First-principles data

bixbyite diindium trioxide, point defect Tc_In, charge +1, spin 3/2, on the In site with 6 O at a mean 2.18 Å, about S6 symmetry, nucleus: Tc with 6 O at 2.04 Å, part of the defect and with the most spin by HSE (remark: not checked against measurements) -> ⁹⁹Tc quadrupole coupling χ = eQV_zz/h -17.7 MHz, EFG asymmetry (Vxx − Vyy)/Vzz 0.00
α-quartz silicon(IV) oxide, point defect Tc_Si, charge -1, spin 2, about C2 symmetry, nucleus: Tc with 4 O at 1.93 to 1.97 Å, part of the defect and with the most spin by r²SCAN on HSE06 geometries (remark: not checked against measurements) -> ⁹⁹Tc quadrupole coupling χ = eQV_zz/h -56.0 MHz
m-hafnium(IV) oxide, Hf-site Tc, charge -2, spin 1/2, about C1 symmetry, nucleus: Tc with 6 O at 2.07 to 2.33 Å, part of the defect and with the most spin by HSE (remark: not checked against measurements; the sign means little, as η is near 1) -> ⁹⁹Tc quadrupole coupling χ = eQV_zz/h 24.9 MHz, EFG asymmetry (Vxx − Vyy)/Vzz 0.95